DFT results

PBEsol run on In2Ga3As5 (R3m), (11-20) surface, 8.2 Å film finished: ionization potential (IP) = 4.96 eV